Formula & Symmetry & Case & Theory & Remark & Result \\
\hline
one Ar atom on free-standing monolayer 1H-WS2 with a vacancy of one W and three of its S neighbours (cut from the upper face) & - & in its physisorption well on the upper side & r2SCAN+rVV10 & the defect has reconstructed, with an atom moved to another site & net spin magnetisation 0.00 μ_B \\
elementary step SiH$_4$* → SiH$_3$* + H* on Si-covered Mo(321) with 5.4 preadsorbed Si atoms per nm² & - & 1.11 nm² of surface per periodic cell & RPBE//rev-vdW-DF2 & an adsorbed state may be short-lived & E$_{TS}$ − E(separately adsorbed products) 0.88 eV \\
gas-phase protolysis TiH2CpCl + H2 → TiH3Cp + HCl & - & - & collision-limit rate theory on PW6B95-D3(BJ)//ωB97X-D3(BJ) & the same calculation in ωB97M-V missed its lab check on rates; no saddle was found, and the real rate may be far lower & log10 rate constant (upper bound, cm3 molecule-1 s-1, 100 °C, high-P limit) -36.8; log10 rate constant (upper bound, cm3 molecule-1 s-1, 200 °C, high-P limit) -30.6; log10 rate constant (upper bound, cm3 molecule-1 s-1, 300 °C, high-P limit) -26.6; log10 rate constant (upper bound, cm3 molecule-1 s-1, 400 °C, high-P limit) -23.7 \\
low-cristobalite SiO$_2$(101) carrying 4.9 single (Q³) SiOH groups per 100 Å² & - & reaction O-InEt2* + NH3 → O-InEt(NH2)* + C2H6 (co-reactant's ligand exchange; following O-H* + InEt3 → O-InEt2* + C2H6; the grafted In is bonded to one O and one OH of the surface), calculated in a cell of 1.63 square nanometers & r2SCAN+rVV10 & - & highest occupied level of the slab relative to the vacuum level after the reaction and removal of any gaseous product -6.27 eV; lowest unoccupied orbital energy of the slab on the vacuum scale after the step, once any gaseous product has left -1.35 eV; Δμ$_⊥$ per cell after the step vs. the surface before it (positive outward, any gas product removed) 0.25 e Å \\
hexagonal La2O3 & P-3m1 & Ge on La's site next to Si on La's site, charge 0, atom: Si with 4 O at 1.64 to 1.67 Å, part of the defect & r2SCAN ΔSCF & such values missed their lab check; the frozen core may make Si's shifts 10 to 20% too large & ΔE$_B$(Si 2p) relative to Si_La (q = +1) -0.36 eV; initial-state contribution to the Si 2p core-level shift relative to substitutional Si on the La site in charge state +1 -0.34 eV; Si 2p XPS shift due to final-state effects (referenced to silicon substituting for lanthanum in the +1 charge state) -0.02 eV \\
HfF$_4$($\bar{1}$11) & - & ligand transfer F* + Hacac → acac* + HF, which hands acac to a top Hf atom (originally bonded to 6 F), simulation cell with a 1.78 nm² cross-section parallel to the surface & rev-vdW-DF2//r2SCAN+rVV10 & r2SCAN+rVV10 missed its lab check on barriers & activation energy E$_a$, referenced to the adsorbed state 0.89 eV; E$_{TS}$ relative to the separated reactants -0.53 eV; reverse reaction barrier with the products still adsorbed 0.55 eV \\
diamond cubic Si & Fd-3m & interstitial N next to interstitial O, net spin 1 μB at charge 0 and 0 μB at charge -1 & hybrid DFT (HSE06) & one charge is never the lowest (negative U) & mass-weighted lattice relaxation ΔQ between the 0 and -1 charge states 2.35 amu^½ Å; maximum displacement of any atom between the q = 0 and q = -1 geometries 0.30 angstrom \\
AlCl3* → AlCl2* + Cl*, Al/Sc-terminated Al3Sc(111), 2.5 Me-amd nm⁻² precoverage & - & 2.03 nm² cell, Me-amd: N,N'-dimethylacetamidinate & optB88-vdW//rev-vdW-DF2 & the same calculation in rev-vdW-DF2 missed its lab check on clean surfaces' barriers; the saddle has no imaginary mode on a rigid slab; the layer rearranges into a higher form than its reference, and a lower one may exist & TS energy vs. gas-phase reactant -1.50 eV \\
a 5-atom Pd cluster on bare β-Si3N4(0001) & - & lowest form found, unreacted with the surface & rev-vdW-DF2 & the same calculation in r2SCAN+rVV10 missed its lab check; the surface is metastable, as it has a lower form & per-atom dissociation energy of the supported cluster into isolated adatoms -0.10 eV; E$_{detach}$ (one atom to an isolated adatom) -0.16 eV; E/atom above the bulk metal 0.08 eV; cluster binding energy per atom with respect to atoms in vacuum (> 0 if bound) 3.95 eV; ΔE of fission into supported clusters of size 3 and 2 -0.63 eV \\
rutile SnO2 & P42/mnm & Ag on Sn's site, charge 0, spin 1/2, about C2h symmetry & PBEsol on HSE06 geometries & - & N↑ − N↓ summed over all Ag atoms 0.32 electrons; N↑ − N↓ summed over all O atoms 0.67 electrons; N↑ − N↓ summed over all Sn atoms 0.01 electrons \\
amorphous oxide of In and Zn in the atomic ratio 1:3 & - & O atom (neighbours Zn at 1.99 Å (which has 3 O), Zn at 2.06 Å (4 O), In at 2.12 Å (5 O), In at 2.19 Å (6 O); 2.0 Å from the defect) at an O vacancy (charge 0; the missing O was bonded to 3 In and 1 Zn; nearest metals In at 1.8 Å, In at 2.0 Å, Zn at 2.5 Å, In at 2.7 Å and In at 3.5 Å), 1 eV broadening, energies calibrated against the measured ZnO peak & LAK with a full core hole on r2SCAN geometries & not checked against measurements; a learned potential made the glass; it may ionize in a larger cell & X-ray absorption cross-section σ at O K-edge peak 1 of 3 1.23 Mb; cross section at the 2nd of 3 maxima in the O K-edge NEXAFS 0.62 Mb; photoabsorption cross-section σ at the 3rd of 3 O K-edge peaks 0.50 Mb \\
the reaction CoCp(CO)2* → CoCp(CO)* + CO* on Co/Si-terminated CoSi(100) precovered with 2.6 N(CH3)2 per nm² & - & 1.56 nm² cell & rev-vdW-DF2 & this method missed its lab check on clean surfaces' barriers; an adsorbed state may be short-lived; no saddle, as the path falls straight to the products & forward barrier on the proposed reaction coordinate, measured from the adsorbed reactant 0.21 eV \\
V_O near the orthorhombic HfO$_2$(100)/amorphous SiO$_2$ interface & - & layer: amorphous SiO$_2$, distance from interface 1: 1.9 Å, bonded atoms: 2 Si & HISS & one site in one model; a metastable level in HSE06; the same calculation in HSE06 missed its lab check & E$_t$ − E$_V$ (+1/0, o-HfO$_2$) 0.97 eV \\
amorphous HfO2 on amorphous In2O3 & - & In atom (bonded to 5 O at 2.03 to 2.28 Å; 4.2 Å from the defect's centre; 3.1 Å into the amorphous In2O3 from the interface) at an O vacancy with added N (charge +5; 0.4 Å into the amorphous In2O3 from the interface) in a stack & r2SCAN ΔSCF on HSE06 geometries & atoms' shifts narrowly missed their lab check; one small model of the interface; includes a wider rearrangement of the stack; an unsure alignment; atoms move off their sites; the passivant doesn't stay bonded at the defect; a lower structure may be missing & core-level shift (CLS) of In 3d from its mean binding energy inside the pristine (defect-free) amorphous In$_2$O$_3$ 0.32 eV \\
AlIr & Pm$\bar{3}$m & vacancy-mediated Bi diffusion, substituting for Al, as a complex with a vacant Al site & PBEsol on r2SCAN geometries & not checked against measurements & E$_b$(solute–vacancy), with E$_b$ > 0 for attraction 0.66 eV \\
w-aluminum nitride & - & Al monovacancy adjacent to substitutional S on the N site, charge +1, spin 3/2, about Cs symmetry, nucleus: Al with 4 N at 1.88 to 1.90 Å, 1.9 Å from the atom with the most spin, mean of 2 alike & hybrid DFT (HSE06) & the ground state is unsure; the isotropic part lacks core polarization & aluminum-27 A-tensor principal value closest to zero -7.61 MHz; intermediate-magnitude principal value of the ²⁷Al hyperfine tensor -8.66 MHz; largest-magnitude principal value of the ²⁷Al hyperfine tensor -8.91 MHz \\
ligand-exchange pathway from Sn(CH3)4 + AlCl3 to Sn(CH3)3Cl + Al(CH3)Cl2 in the gas phase & - & - & ωB97X-D3(BJ) & - & Sn-Cl distance (new bond, first product) 2.35 angstrom; Sn-Cl Mayer BO (bond formed, product 1) 0.91; Hirshfeld partial charge on the Sn atom of the first product 0.54 e; newly formed Al–C bond distance in product 2 1.93 angstrom; Al-C Mayer BO (bond formed, product 2) 1.13; Hirshfeld partial charge q(Al) in the second product 0.56 e \\
bare m-WO$_3$(001) surface & - & etch step *W + *OH + HCl(g) → *W-Cl + H2O(g) (HCl turning OH into H2O; once the site has reacted with 1 HCl), simulation cell with a 1.08 nm² cross-section parallel to the surface & rev-vdW-DF2//r2SCAN+rVV10 & not checked against measurements & initial-state adsorption energy E$_{ads}$ (negative values indicate binding) -0.59 eV; reaction energy at infinite separation of both reactants and products 1.51 eV; energy of the adsorbed product state with respect to the separated reactants -0.60 eV \\
wet-etch reaction in which aqueous NH$_2$O⁻ breaks the Si-Si bond of silicon modeled as a SiHF$_2$-SiH$_3$ cluster & - & explicit solvation by 3 further H2O, 1 mol dm⁻³ etchant, associative mechanism as an alternative to the lowest route found & ωB97M-V/C-PCM//B3LYP-D4 & this method missed its lab check; rough, as a constrained structure stands in for a saddle & maximum Gibbs energy rise from the reactants or any minimum to a later transition state at 25 °C 42.2 kJ/mol \\
gaseous Al(allyl) & - & name: (allyl)aluminium & G0W0@ωB97X-D3(BJ)//ωB97X-D3(BJ) & not checked against measurements & ionization energy of occupied level 8, counted from the highest, degenerate levels grouped 18.8 eV; ionization energy of occupied level 9, counted from the highest, degenerate levels grouped 21.8 eV; ionization energy of occupied level 10, counted from the highest, degenerate levels grouped 25.5 eV \\
V_C near the SiO$_2$/4H-SiC(11$\bar{2}$0) interface & - & at a depth of 5.3 Å in the 4H-SiC from interface 1, site bound to 4 Si & hybrid DFT (HSE06) & one site in one model; shallow levels aren't counted & q(E$_F$ = E$_{VBM}$), 4H-SiC 2 e; defect charge state with the Fermi level at the conduction band edge of 4H-SiC -2 e \\
ordered Hf$_{0.5}$Zr$_{0.5}$O$_2$ & Pc & H interstitial adjacent to substitutional Al on the Zr site, polar orthorhombic phase, Hf and Zr in alternate (001) planes, charge -1, spin 1/2, about C1 symmetry, nucleus: O with 2 Zr at 2.11 to 2.30 Å and 2 Hf at 2.13 to 2.17 Å, 2.3 Å from the atom with the most spin & hybrid DFT (HSE06) & this charge is never the stable one & N$_p$↑ − N$_p$↓ in the atom's PAW sphere 0.021 electrons \\
aqueous conversion of [Pd(C3H3O4)(H2O)3]⁺ (square planar, singlet, ligand bound by 1 carboxyl O, protonated at carboxyl O) to [Pd(C3H3O4)(H2O)2]⁺ (square planar, singlet, ligand bound by 2 carboxyl O, protonated at carboxyl O) & - & balanced by liquid water; ligand, in any protonation state: malonate & PBE0-D3(BJ)/SMD//B3LYP-D4 with no outer waters & not checked against measurements & change in standard Gibbs free energy at 25 °C 10.0 kJ/mol \\
clean Al(100) + 9.4 F/nm² & - & recoil ejection of AlF from the surface, COM kick to AlF along the outward normal, E$_{recoil}$ = 10.63 eV, 4 Al-F bonds to slab, group's Al at depth 2.09 Å from topmost atom, A$_{cell}$ = 1.27 nm², T = 0 K, one run & r2SCAN molecular dynamics & may be off, as the trajectory didn't conserve energy well & change in potential energy ΔU at t = 93.62 fs 6.60 eV; change in potential energy ΔU at t = 117.09 fs 7.43 eV; change in potential energy ΔU at t = 146.97 fs 6.81 eV; change in potential energy ΔU at t = 177.29 fs 7.62 eV; change in potential energy ΔU at t = 209.41 fs 7.95 eV; change in potential energy ΔU at t = 268.2 fs 7.62 eV \\